Calculated properties

crystal  space group  system  functional  remark  result  expt.
LaAu3O6  C2/m  -  r2SCAN+rVV10  -  signed distance to the hull of all other phases (positive above) 13 meV/atom  -
Sr–vacancy complex in HfO2 with the vacancy on an adjacent fourfold site at Δμ(O) = −3 eV  -  -  HSE06 hybrid DFT  -  first-electron thermal trap depth below the CBM 1.85 eV; relaxation energy (1st e⁻) 1.20 eV; correlation energy U of the defect center 0.584 eV  -
tetragonal TiPt2Au  #129  -  r2SCAN meta-GGA  -  atomic volume 15.7 Å^3/atom  -
rhombohedral UO2F2 (uranyl fluoride)  #166  -  HSE06+D3  -  theoretical energy band gap 5.11 eV  -
rock-salt LaSb  Fm-3m  -  DFT (PBE)  -  theoretical energy band gap 0.00 eV  band gap = 0 eV (NaCl type, a metal, no gap)
GaAs:Be ([Be] = 10^18.45 cm⁻³, growth temperature 830 °C, anion share 0.33)  -  -  HSE (33% exact exchange) defect energies in mass action  an upper limit  log10 of the compensating charge concentration in cm⁻³ 12  -
hexagonal BaCeN2  #194  -  r2SCAN meta-GGA  -  theoretical minimum direct band gap 1.18 eV  -
tetragonal AuThTe  #129  (001) surface  r2SCAN+rVV10  -  surface formation energy 0.58 J/m²  -
defect chalcopyrite mercury gallium selenide  #82  -  HSE06+D3  -  ΔEf -0.61 eV atom⁻¹  -
tetragonal Nb2OsB2  #128  -  r2SCAN meta-GGA  -  ΔEf -0.67 eV atom⁻¹  -
SrAl3  Cmcm  -  r2SCAN meta-GGA  -  ΔEf -0.26 eV atom⁻¹  -
triclinic In2O(PO4)  #2  (10-2) surface  r2SCAN+rVV10  -  χ (semilocal DFT) 3.87 eV; ionization energy (IE) calculated with a semilocal XC functional 6.68 eV  -